SiO₂ on Si₀.₇₅Ge₀.₂₅(110) pseudomorphic to Si, Si dangling bond (backed by three Si, a centre of the Pb family) with added NH2 near the interface, d_int = 0.8 Å (in Si₀.₇₅Ge₀.₂₅, from interface #2); HSE06 (remark: one site in one model; the site was built around H, so may be tight; a lower structure may be missing; its depth differs with its charge; not checked against measurements); BE relative to a free NH₂ radical (positive = bound), charge state 0 initial and final: 3.24 eV; E_bind (> 0 for bound) with respect to free NH₂•, E_F at VBM(Si₀.₇₅Ge₀.₂₅): 3.24 eV; NH₂ binding energy vs. the free radical, positive when bound, E_F at Si₀.₇₅Ge₀.₂₅ mid-gap: 3.24 eV; binding energy (positive if bound) relative to a free NH₂ radical, Fermi level at the CBM of Si₀.₇₅Ge₀.₂₅: 3.20 eV